Calculated properties

Mo3Ga2B2 (Immm) was studied in LDA, where its average DOS within approximately ±0.4 eV of the Fermi level equals 0.699 states/eV per atom.
Within PBEsol, Ca substituting for Hf (14-fold site) in Hf3AlN (Cmcm) (16.7% Ca) is found to have an average DOS within approximately ±0.4 eV of the Fermi level of 0.552 states/eV per atom.
O_N (next to 1 Al, 1 Ge and 2 Mg) in Al₂MgGeN₄ (Pm) (on 1 of 16 sublattice sites) was studied in HSE06, where its energy of substitution equals -0.97 eV.
the SnLaMg (100) surface (P4/nmm) (t_film = 9.2 Å) was studied in r2SCAN, where its average DOS within approximately ±0.2 eV of the Fermi level equals 0.734 states/eV per atom.
Within r2SCAN, NiRuSc₂ (P4/mmm) is found to have an average DOS within approximately ±0.4 eV of the Fermi level of 0.404 states/eV per atom.
Within vdW-DF3-opt2, AuAgLa₄Li₂O₄Se₄ (I4̄2m) (remark: doubtful: it includes the strain energy of another functional's geometry) is found to have a ΔH_mix relative to LiLa₂AgO₂Se₂ (P4̄m2) and LiLa₂AuO₂Se₂ (P4̄m2) of -0.233 meV/atom.
germanium (P4₃2₁2) was studied in r2SCAN, where its cell parameter a equals 5.948 angstrom, its lattice parameter c equals 7.101 angstrom, its ρ equals 5.760 g/cm3, its mean nearest-neighbor separation equals 2.485 angstrom and its shortest distance between non-H atoms equals 2.485 angstrom. Measurements on it find a = 5.93, c = 6.98 Å (st12) and a density of 5880 kg/m³, or 5.88 g/cm³ (γ, tP12, metastable, decompressed from high pressure).
Within MACE-MPA-0+D3(BJ) (machine-learned potential), GaInSe₂ (C2/m) (remark: without LO-TO splitting) is found to have a maximum zone-center phonon frequency (no LO-TO splitting) of 284 cm-1.
Within PBEsol, Zr_Ta in MoW₄Ta (P2₁/m) (on 1 of 4 sublattice sites) is found to have an energy of substitution of 0.50 eV.
Within LDA, HgCd₄O₅ (C2/m) (remark: doubtful: it includes the strain energy of another functional's geometry) is found to have a formation energy from the elements of -0.99 eV atom⁻¹.
Ge_In (site 2 of 2) in Ga₂In₄P₃Sb₃ (P1) (on 1 of 8 sublattice sites) was studied in r²SCAN+rVV10+SOC (remark: doubtful: it includes the strain energy of another functional's geometry), where its energy of substitution equals 1.25 eV.
Within MS1, the Ti₂HfSb (001) surface (Cmcm) (t_film = 7.8 Å) is found to have an average DOS within approximately ±0.2 eV of the Fermi level of 1.225 states/eV per atom.
the GaRu₂W (110) surface (P4/mmm) (t_film = 6.3 Å) was studied in optB88-vdW (remark: doubtful: it includes the strain energy of another functional's geometry), where its surface formation energy equals 2.24 J/m^2.
Within r2SCAN, neutral Oᵢ in cesium diuranate (C2/m) (33 atoms per supercell, pure elements as reference) (remark: doubtful: it includes the strain energy of another functional's geometry) is found to have an energy of formation of 0.93 eV.
Pb substituting for Al (9-fold site) in La3Cu2Al3 (P21/m) (1 in 12) was studied in SOGGA (remark: doubtful: it includes the strain energy of another functional's geometry), where its energy of substitution equals -0.27 eV.
the SnGaPt₂Ca (101) surface (P4/nmm) (t_film = 7.9 Å) was studied in HSE06, where its calculated energy gap equals 0.00 eV.